First-principles data

Th4N4BrF3 (I4mm) by r²SCAN (remark: without LO-TO splitting) -> top zone-centre optical mode 684 cm⁻¹